DFT results

Q: What does r²SCAN give for Ca2Pt4AgGa3 (space group No. 115)?
A: The R at λ = 450 nm is 53 %, the R at λ = 550 nm is 60 %, the R at λ = 633 nm is 62 % and the R at λ = 650 nm is 62 %.

Q: What does r²SCAN+rVV10 shifted to the HSE06 gap give for SrCaAuBi (space group No. 216)?
A: The absorption coefficient at 589 nm from direct transitions is 74 per μm and the ideal solar cell efficiency η (thickness L = 0.5 μm, direct absorption) is 10.5 %.

Task: estimate the r²SCAN result for Y2Pt8P (space group No. 38).
Answer: E_form -0.9 eV/atom

Q: What does r²SCAN give for BiSc6Se3S2 (space group No. 12)?
A: The E_form is -1.7 eV/atom.

Task: estimate the r²SCAN+U result for SrCoF4 (space group No. 140).
Answer: electron eff. mass (ab plane) 2.2 m0 and electron effective mass along [001] 4.1 m0

Task: estimate the r²SCAN+rVV10 shifted to the HSE06 gap result for CaCu2F12 (space group No. 115).
Answer: long-wavelength index of refraction 2.17, high-frequency dielectric constant 4.70, real part of the complex refractive index at 589 nm 2.56, zero-frequency electronic birefringence Δn(0) 0.066, Δn at 589 nm 0.174 and threshold energy for direct absorption of 1 per micrometer 2.37 eV

Task: estimate the r²SCAN result for YPd12Bi3 (space group P4/mmm).
Answer: R at λ = 450 nm 59 %, R at λ = 550 nm 62 %, R at λ = 633 nm 62 % and R at λ = 650 nm 62 %

Task: estimate the r²SCAN result for ErNi2B2C (space group No. 139).
Answer: intraband plasma frequency 4.78 eV, v_F,rms 3.99 ×10⁵ m/s, bulk resistivity × electron mean free path 9.82 ×10⁻¹⁶ Ω m², minimum plasma frequency 4.49 eV, largest principal value of ω_p 4.92 eV and ρ_0λ along the best axis 9.42 ×10⁻¹⁶ Ω m²

Task: estimate the r²SCAN result for Rb2Zn3RuF12 (space group No. 166).
Answer: electron effective mass along [001] 18 m0

Task: estimate the r²SCAN+rVV10 result for C7H12Ag3N3O6S (space group P-1).
Answer: electron DOS effective mass 5.9 m0, N_c at 300 K 3.6e+20 cm^-3, energy distance from the lowest conduction band to the next 0.03 eV, effective mass of a hole (m*_h) 2.9 m0, density of states effective mass of holes 3.7 m0 and valence band effective density of states N_v at 300 K 1.8e+20 cm^-3

Q: What does r²SCAN give for Na4BeAlSi4O12Cl (space group No. 82)?
A: The mean Bader charge on sodium atoms is 0.89 e, the mean Bader charge on beryllium atoms is 1.77 e, the mean Bader charge on aluminum atoms is 2.58 e, the mean Bader charge on silicon atoms is 3.34 e, the mean Bader charge on oxygen atoms is -1.70 e and the mean Bader charge on chlorine atoms is -0.87 e.

Task: estimate the r²SCAN result for La5Ge3P (space group No. 193).
Answer: g(E_F) 0.055 per eV per atom